{"compound": "Pt-Ag compound PtAg8", "space_group": "No. 139", "system": "(0 0 1) surface, 8.0 Å film", "method": "PBEsol", "E_vac − EF [eV]": 4.52}
{"compound": "Ta-W-Mo compound Ta2W4Mo", "space_group": "No. 8", "system": "(0 1 0) surface, 11.2 Å film", "method": "vdW-DF-C09", "E_vac − EF [eV]": 4.48}
{"compound": "Bi2Sb2S3Te3", "system": "zirconium on the bismuth site (Zr_Bi) in a sheet, 1 in 4", "method": "PBEsol", "remark": "doubtful", "E_vac − EF [eV]": 4.25}
{"compound": "V-Ga compound V5Ga3", "space_group": "No. 119", "system": "(1 0 0) surface, 3.6 Å film", "method": "r2SCAN+SOC", "E_vac − EF [eV]": 4.18}
{"compound": "Mn-Ru-Ni-Ga compound MnRuNiGa", "space_group": "No. 216", "system": "(1 1 0) surface, 4.1 Å film", "method": "r²SCAN", "E_vac − EF [eV]": 4.50}
{"compound": "MoIr5Al4", "space_group": "P4/mmm", "system": "(101) surface, 5.7 Å film", "method": "HSE06", "E_vac − EF [eV]": 4.10}
{"compound": "La-Cu-Zn compound La3Cu2Zn7", "space_group": "No. 12", "system": "(1 0 0) surface, 13.2 Å film", "method": "PBEsol", "E_vac − EF [eV]": 3.25}
{"compound": "Co-Cu-Al compound CoCuAl2", "space_group": "No. 225", "system": "(1 1 0) surface, 6.1 Å film", "method": "r2SCAN+rVV10", "E_vac − EF [eV]": 4.80}